Compound, Symmetry, Case, Functional, Remark, Result
HfAg2BaSe4, "I222, orthorhombic", -, r²SCAN, -, calculated lowest direct bandgap 1.476 eV
KCsSF6, "P312, trigonal", -, HSE06+BSE, -, binding energy of the first direct exciton 2.256 eV; excitation energy of the lowest-lying bright excitonic state 3.113 eV; onset energy of strong light absorption (abs. coeff. 10/μm) 2.993 eV; reflectance R at λ = 589 nm 5.847 %; 589 nm refractive index 1.638
NaBaCoH6, F-43m, -, LC-ωPBE, -, calculated VBM–CBM gap 9.66 eV
MnSr3N3, "P6_3/m, hexagonal", -1% (0001) biaxial strain, PBEsol+DMFT, -, largest local d moment surviving at long times in the paramagnet 1.773 μ_B; maximum instantaneous local moment of a d shell 2.323 μ_B; mass enhancement factor 3.218
CoCr2Ge, "F-43m, cubic", -, PBEsol+DMFT, -, largest local d moment surviving at long times in the paramagnet 1.052 μ_B; maximum instantaneous local moment of a d shell 2.171 μ_B; mass enhancement factor 1.872
ScGeTaO6, "P4_2nm, tetragonal", -, GGA-PBEsol, -, bulk modulus B 215 GPa
CoPt2AgAl4, Pmmm, -, mBEEF, -, magnetization M 0.13 Bohr magnetons per atom
Sr2Al3GaSe8, Pm, -, N12, -, reciprocal of the direction-averaged inverse hole effective mass 0.704 m_e
ScSi2, P6/mmm, -, GGA-PBEsol, -, calculated VBM–CBM gap 0.00 eV
C9H9ClO3, "P2_1, monoclinic", P = 2 GPa, rVV10, -, lowest zone-centre optic mode frequency (negative when imaginary) 42.59 cm-1
GaMnGe, "P4/nmm, tetragonal", +1% (001) biaxial strain, GGA-PBEsol, -, mean atomic volume 14.8 Å^3/atom
Pt4AgPdGe2, Cm, -, HSE, -, calculated VBM–CBM gap 0.00 eV
HfZr5C6, P6/mmm, -, SevenNet-0 (machine-learned potential), -, mean atomic volume 13.2 Å^3/atom
InKF3, "R3, rhombohedral", -, PET-MAD-S 1.6+D3(BJ) (machine-learned potential), without LO-TO splitting, top zone-centre optical mode 469 cm-1
Pb3O4, "Pbam, orthorhombic", -, optB88-vdW, -, reciprocal of the direction-averaged inverse hole effective mass 0.547 m_e
MnFeSe2, P-4m2, +3% uniaxial strain along [001], HSE06+D3(BJ), -, magnetization M 1.75 Bohr magnetons per atom
B3N2P, "Fmm2, orthorhombic", P = 2 GPa, r2SCAN+D3(BJ), -, onset energy of strong light absorption (abs. coeff. 10/μm) 2.499 eV; reflectance R at λ = 589 nm 26.64 %; 589 nm refractive index 3.134; imaginary part of the refractive index at 589 nm 0.012; 193 nm refractive index 1.685; imaginary part of the refractive index at 193 nm 0.939
Al4NP2As, "P3m1, trigonal", P = 7.5 GPa, GGA-PBEsol, -, calculated VBM–CBM gap 0.00 eV
Ni7PtB4, "Cmm2, orthorhombic", -, HSE, -, mean atomic volume 9.0 Å^3/atom
CdAgTlS2, "P2/c, monoclinic", -, HSE, -, calculated VBM–CBM gap 2.23 eV
Na2LaYS4, P2/m, -, BLYP, -, reciprocal of the direction-averaged inverse hole effective mass 0.720 m_e
CoPtAl2, P21, +1.5% uniaxial strain along [100], HSE, -, calculated VBM–CBM gap 0.00 eV
Al3Ti6C2N, "P6_322, hexagonal", +0.75% (0001) biaxial strain, PET-OMat-S (machine-learned potential), -, ΔE vs. the undeformed cell 1.511 meV atom⁻¹; mean in-plane stress σ∥ (positive = tensile) 2.317 GPa
Hf4O4TeS3, "I4mm, tetragonal", -, r2SCAN+D3(BJ), -, reciprocal of the direction-averaged inverse hole effective mass 0.493 m_e; median ħω of optical transitions 5.876 eV